Simulation summary

Crystal	Symmetry	Method	Result
ZrTi5Al3	P63/mcm	r2SCAN	calculated band gap 0.00 eV
Tl2BaNbCl8	P2/m	r2SCAN+rVV10	distance to the next valence band of its spin 1.21 eV
Sc4C2BiP	P-6m2	r2SCAN	mean Bader charge (Sc) 1.70 e; mean Bader charge (C) -2.20 e; mean Bader charge (Bi) -0.87 e; mean Bader charge (P) -1.52 e
NdPd2Si	Pnma	r2SCAN	unscreened plasma energy of free electrons 2.36 eV; least unscreened plasma energy over polarisations 1.70 eV; lowest plasmon 14.00 eV; plasmonic quality −ε1/ε2 at 633 nm 0.02; sunlight absorbed by an opaque piece 46 %; daylight through a 10 nm film 25 %